DFT results

1. OH-terminated α-cristobalite SiO2(101) with 4.9 OH nm⁻² as single silanols, reaction O-WF5* + tBuOH → O-WF4(OtBu)* + HF (co-reactant's ligand exchange; following O-H* + WF6 → O-WF5* + HF; the grafted W is bonded to one O of the surface), computational cell spanning 1.63 nm^2: transition-state theory on RPBE//r²SCAN+rVV10 (remark: r2SCAN+rVV10 missed its lab check on barriers; a higher saddle may lie on the way) log10(k/s⁻¹) from the adsorbed state at 100 °C -7.8, log10(k/s⁻¹) from the adsorbed state at 200 °C -3.6, log10(k/s⁻¹) from the adsorbed state at 300 °C -0.9, log10(k/s⁻¹) from the adsorbed state at 400 °C 1.0
2. otherwise adsorbate-free Ge(001)-(2×1), reaction SiHCl2* → SiCl2* + H* (decomposition of an adsorbed fragment; the group's H moves to a surface Ge atom that is bonded to its site, and its Si atom bonds to a surface Ge atom that is bonded to its site) at neighbouring atoms of two dimers in one row (Ge-SiHCl2 and Ge-H), 2.56 nm² simulation cell: transition-state theory on rev-vdW-DF2//r²SCAN+rVV10 (remark: r2SCAN+rVV10 missed its lab check on barriers; the reference surface relaxed to a lower form) log k (base 10, s⁻¹), 300 °C 6.1, log k (base 10, s⁻¹), 400 °C 7.1, log k (base 10, s⁻¹), 500 °C 7.8
3. amorphous Si3N4 functionalized with NH2 (4.3/nm²) and NH (4.3/nm²), etch step (*N)3Si(OH) + H2O(g) + H2O(g) → (*N)2Si(OH)2 + *NH + H2O(g) (H2O breaking the Si-N back bond, with a second H2O as the proton's relay), 1.16 nm² slab cell, reaction at the Si with starting bonds of 1.65 Å to O and 1.73, 1.78 and 1.79 Å to N, of which the 1.78 Å one is cleaved: transition-state theory on r²SCAN+rVV10 (remark: this method missed its lab check on barriers; a higher saddle may lie on the way; its edge-sharing tetrahedra may be unusually reactive; one patch of a glass that a learned potential made; one site of one small amorphous model; the surface is metastable, as it has a lower form) log10(k/s⁻¹) for barrier crossing from the adsorbed state at 25 °C -13.8, log10(k/s⁻¹) for barrier crossing from the adsorbed state at 250 °C -3.0, log10(k/s⁻¹) for barrier crossing from the adsorbed state at 600 °C 2.7